Simulation summary

[r²SCAN+U] olivine LiNiPO4: Curie Weiss temperature = -39 K [experiment: Curie-Weiss temperature = -79 K (orthorhombic)]
[r²SCAN+U] K2FeF6 (C2/m, #12): Curie Weiss temperature = 8.1 K
[r²SCAN] Rh5Pt6Cu (Immm): Curie Weiss temperature = 274 K
[r²SCAN+U] Fr2RbMoF6 (Fm-3m): Curie Weiss temperature = -0.95 K